First-principles data

With RPBE, we obtain for diffusion of the Si vacancy along the coincidence interface of tetragonal MoSi2(110) with Si-terminated 3C-SiC(111) (commensurate 4:9 interface supercell, rotated 0.1°, SiC strained -2%/-2.3%) (remark: the same calculation in r2SCAN missed its lab check; an idealized interface) a segregation energy referenced to the identical defect in bulk MoSi2 (negative values favor segregation) of -0.52 eV.
With HSE06, we obtain for the F dopant at the O site of amorphous Ga-Zn-O with cation ratio Ga:Zn = 2:1 (O site, d(Ga–O) = 1.85, 1.90, 1.90 Å in the defect-free cell) (remark: a learned potential made the glass; not checked against measurements; one site in one model) a Fermi level, counted upwards from the conduction band minimum, at which the ion takes two electrons and parts into a neutral O vacancy and a distant ion (charge +1) of -0.10 eV.
With HSE06 (relaxed in HSE06) + transition-state theory with r2SCAN prefactors, we obtain for V_O in a-In-Ga-Zn-O (In:Ga:Zn = 1:4:1) (174-atom model no. 3) (remark: a learned potential made the glass; not checked against measurements) a log10 of the diffusion prefactor in cm²/s (charge +2, 100 to 400 °C) of -0.5.
With PBEsol on HSE06 geometries, we obtain for the Cl_O–Sc_Zr complex in monoclinic zirconium(IV) oxide (P21/c) (charge -1, spin 1/2, on the O site with 3 Zr at a mean 2.09 Å, about C1 symmetry, nucleus: Zr with 6 O at 2.11 to 2.28 Å and 1 Cl at 2.44 Å, with the most spin) a spin-up minus spin-down electron count in the atom's Voronoi cell of 0.281 electrons.
Calculations on C on N's site next to C on N's site in BN (F-43m) (charge -1, spin 1/2, about C2v symmetry, nucleus: B with 3 N at 1.56 to 1.59 Å and 1 C at 1.61 Å, 1.61 Å from the atom with the most spin, mean of 2 alike) with r2SCAN on HSE06 geometries yield a CQ(¹¹B) of -0.94 MHz and a spin-up minus spin-down electron count in the atom's Voronoi cell of 0.066 electrons.
Calculations on a Zn atom (neighbours O at 1.90, 1.94, 2.01 and 2.04 Å; nearest metal In at 3.08 Å; 3.99 Å from the defect) at an O vacancy holding one H (charge 0; as H on metal; the missing O was bonded to 3 In; nearest metals In at 2.3 Å, In at 2.3 Å, In at 3.0 Å, Zn at 3.2 Å and Ga at 3.2 Å) in low-density a-InGaZnO4 (ρ = 4.75 g/cm³) with LAK on r2SCAN geometries (remark: a learned potential made the glass; this form is never the stable one in HSE06) yield a s-projected atomic spin population (PAW sphere) of 0.001 electrons, a p-projected spin density integrated over the atomic PAW sphere of 0.001 electrons and a l = 2 spin population in the atom's PAW augmentation sphere of 0.003 electrons.
With LAK on r2SCAN geometries, we obtain for an O atom (bonded to 2 In and 1 Ga at 1.78 to 2.18 Å) in amorphous In-Ga oxide (In:Ga = 3:1) (defect-free, quenched sample 6) (remark: such values missed their lab check; a learned potential made the glass) an electric quadrupole coupling constant C_Q of the O-17 nucleus of 5.50 MHz.
With rev-vdW-DF2, we obtain for the elementary step AlI3* → AlI2* + I* on Al3Sc(111) (Al/Sc termination) precovered with 3.0 cyclopentadienyl (Cp) per nm² (A = 2.03 nm²) (remark: may include a further rebuilding of the surface) a length of the breaking Al-I bond in the transition state of 3.99 angstrom, a ν‡ (magnitude of the imaginary frequency, fixed slab) of 17 1/cm, a net adsorbate charge at the transition state from Bader analysis of 0.05 e and a ZPVE correction to the forward barrier height of -0.01 eV.
With ωB97M-V without VV10//ωB97X-D3(BJ), we obtain for gaseous BMe3(PMe3) (name: trimethyl(trimethylphosphine)boron) a permanent electric dipole moment of 4.94 D.
Calculations on one impact of a neutral 15 eV Ar atom on structurally rearranged model of a-Si3N4 with F and NH species (along the normal, straight-in line passing 1.77 Å from H (z = +0.7 Å) and 1.30 Å from N (z = 0), z from the top, slab at 0 K, depth convention positive below the host's highest atom) with r2SCAN molecular dynamics (remark: one trajectory, not a mean; a learned potential made the glass) yield a substrate kinetic energy Ek at 1.3 fs of 0.00 eV, a substrate kinetic energy Ek at 8.8 fs of 0.00 eV, a substrate kinetic energy Ek at 16.3 fs of 0.05 eV, a substrate kinetic energy Ek at 25.3 fs of 0.95 eV, a substrate kinetic energy Ek at 35.8 fs of 3.28 eV and a substrate kinetic energy Ek at 40.3 fs of 3.82 eV.
With r2SCAN+rVV10 on rescaled r2SCAN geometries, we obtain for the bound Br–vacancy pair, with the vacancy on the Si site, in titanium disilicide (TiSi2) (Cmcm) (lowest-energy V_Si site, Br coordination: 4 Ti + 8 Si, incl. E_f(V_Si), μ_Br from Br2(g), μ_Si from pure Si) (remark: not checked against measurements) a solution energy E_sol excluding zero-point energy of 2.94 eV and an impurity solution energy after r2SCAN zero-point correction of 2.96 eV.
Calculations on crystalline Os3(CO)10H2 (molecular crystal, space group P-1, Z = 2 in the primitive cell) with rev-vdW-DF2 yield an average Os–C bond length of 1.922 angstrom, a mean Os-Os bond length of 2.853 Å, a mean bridged Os-Os distance of 2.703 angstrom, a shortest O···C contact between neighbouring molecules of 3.03 angstrom, a shortest intermolecular O···O distance of 2.97 angstrom and a shortest O···H contact between neighbouring molecules of 2.68 angstrom.
With r2SCAN+rVV10, we obtain for a Mo atom (in C8H19MoN2S; bonded to 2 N and S, and to O of the surface) of the adsorbed product of the step O-Mo(NtBu)2(NMe2)* + H2S → O-Mo(NtBu)2(SH)* + HNMe2 (earlier: Mo(NtBu)2(NMe2)2 binds at O-H and loses NMe2 as HNMe2) on (101) surface of α-cristobalite SiO2 with a single-silanol density of 4.9 nm⁻² (adsorbed at an areal density of 0.61/nm²) (remark: the product may have lower forms) a shortest Mo–N bond length of 1.73 angstrom, a maximum Mo–N bond length of 1.74 angstrom, an interatomic distance between bonded Mo and S atoms of 2.37 angstrom, an adsorbate–surface Mo–O bond length of 1.91 angstrom and a vertical offset Δz from the highest non-H atom of the pre-adsorption surface of 1.5 angstrom.
With r2SCAN + transition-state theory, we obtain for H interstitial in amorphous Ga-Zn-O (Ga:Zn = 1:1) (averaged across samples) (remark: a learned potential made the glass; the activation energy is too high, to judge by measurements) a log10 of the defect diffusion coefficient in cm²/s for charge state +1 at 100 °C of -16.2.
With r2SCAN, we obtain for vacancy-assisted Ge migration in hafnium metal (Hf) (P63/mmc) (Hf-site substitutional–vacancy pair, vacancy also on the Hf site) (remark: not checked against measurements) a barrier to migration parallel to the (001) plane of 0.86 eV, an upper limit on the migration energy for diffusion in all three dimensions of 1.07 eV, an energy of the highest solute–vacancy exchange transition state above the lowest-energy solute–vacancy pair of 0.86 eV and an Eb(solute–vacancy), with Eb > 0 for attraction of 0.19 eV.
Calculations on a single Co adatom on Ni(1 ML, pseudomorphic)/Cu(111) with RPBE (remark: the same calculation in r2SCAN+rVV10 missed its lab check on metal adatoms; the added element's arrangement is assumed) yield an adsorption energy referenced to the isolated gas-phase atom (negative if bound) of -3.288 eV.
Calculations on the Al_Y–O_i complex in C-type yttrium sesquioxide (lowest-energy configuration for each charge state) with HSE06 (remark: not checked against measurements) yield a (2+/0) level relative to the valence band maximum of 1.01 eV, a linear pressure coefficient of ε(+2/0) − E_VBM of -12 meV/GPa and a pressure derivative of the (+2/0) level depth below the conduction-band minimum of 40 meV/GPa.
Calculations on a 4-atom Co cluster adsorbed on Si(111) whose top Si atoms each carry one CH3 (most favorable adsorption geometry found, cluster unreacted with the surface) with r2SCAN+rVV10 (remark: this method missed its lab check; may include a change of the surface itself; an atom lies within the surface; the lowest form lies wholly beneath the top layer; its magnetic state differs between methods; the flat form isn't level) yield an Eb/n relative to isolated adatoms (positive = attractive) of 0.54 eV, a detachment energy of one atom to an isolated adatom of 1.03 eV, a mean adsorption energy per atom relative to free atoms (positive = exothermic) of 3.81 eV and a dissociation energy into adsorbed 2-atom and 2-atom clusters of 1.45 eV.
With r2SCAN, we obtain for Zn at the Σ11(113)[1-10] STGB in bcc Mo (replacing Mo, 1.01 solute atoms per nm²) a shortest Zn–Mo interatomic distance of 2.53 angstrom, a Bader partial charge on the Zn solute of -0.44 e and a dilation normal to the GB plane relative to the clean GB of -0.03 angstrom.
With ωB97M-V//r2SCAN+rVV10, we obtain for the etch step *HfF5 + HF(g) → *HfF5-F + H (on 1 O) (HF splitting its H-F bond) on amorphous-phase HfO2, θ(F) = 6.7 nm⁻² (at a site where one Hf atom starts bonded to F at 1.89, F at 2.06, F at 2.09, F at 2.15, F at 2.16, O at 1.96 Å, 1.19 nm² cell) (remark: not checked against measurements; one patch of a glass that a learned potential made; one site of one small amorphous model; the surface is metastable, as it has a lower form) an activation barrier relative to the adsorbed state of 0.28 eV, a transition-state energy vs. reactants at infinite separation of -0.23 eV and an Ea,rev of 0.34 eV.
Calculations on the gas-phase protolysis Nb((CH3)3CN)(N(CH3)2)3 + (CH3)2NNH2 → Nb(CH3N(CH3)NH)((CH3)3CN)(N(CH3)2)2 + HN(CH3)2 with ωB97M-V//ωB97X-D3(BJ) yield a κ_Eck at 100 °C for the highest-lying TS of 2, a κ_Eck at 200 °C for the highest-lying TS of 1.5, a κ_Eck at 300 °C for the highest-lying TS of 1.4 and a κ_Eck at 400 °C for the highest-lying TS of 1.3.
With r2SCAN-D4//ωB97X-D3(BJ), we obtain for gaseous Cu(acac)(thf) (name: (acetylacetonato)(tetrahydrofuran)copper) (remark: not checked against measurements) an IE_ad of 5.96 eV.
Calculations on an ordered monolayer of the carboxylic acid C7H5F9O2 (R-COOH → RCOO* + ½ H2, R = 1H,1H,2H,2H-perfluorohexyl) on bare Co(0001) surface (molecular coverage 3.17 nm⁻², 1 per periodic cell) with optB88-vdW on rev-vdW-DF2 geometries (remark: not checked against measurements; noisy by about 0.05 eV) yield a substrate work function before coating of 5.23 eV.
Calculations on the band of the symmetric Si-H stretch of SiH3 bonded to Si (2 modes per cell) at the reacting site after the step Si2H6(g) → SiH3* + SiH3* (at the two atoms of one dimer (bare Si and bare Si)) on otherwise H-covered Si0.75Ge0.25(001)-2×1 (2.4 nm² cell) with rev-vdW-DF2 (remark: the product may have lower forms) yield an ω_harm (intensity-weighted mean) of 2122 1/cm.